Calculated properties

Q: What does DFT (LDA) give for AgC2N3 in Cmcm?
A: The average electron effective mass is 0.33 m_e.

Task: estimate the GLLB-SC result for GeHg2S4 in I-42m.
Answer: average electron effective mass 0.19 m_e